The initial uptake of tetrakis(tert-butoxo)hafnium after the inhibitor pyridine (100 Pa; a full layer wherever it stays) on uncovered Cu(111) vs. NH2/NH-terminated amorphous Si3N4 (4.3 and 4.3 per nm² respectively) (precursor supplied at 10 Pa) was studied in transition-state theory on rev-vdW-DF2//r²SCAN+rVV10 (no better than guessing on published processes) (remark: this method missed its lab check on sticking probabilities; first steps on ideal surfaces, not a film's selectivity; one patch of a glass that a learned potential made; the limits are for a further step that takes 1 s or no time; the slab has a lower form; this approach missed its lab check on selectivity; uptake on Cu(111) is rough), where its lower bound on log10(r_uptake on Cu(111) / r_uptake on Si3N4) at 250 °C equals -3.2, its lower bound on log10(r_uptake on Cu(111) / r_uptake on Si3N4) at 350 °C equals -4.1, its maximum log10 ratio of uptake rates, Cu(111) over Si3N4, at 250 °C (upper bound) equals -0.3 and its maximum log10 ratio of uptake rates, Cu(111) over Si3N4, at 350 °C (upper bound) equals 0.2.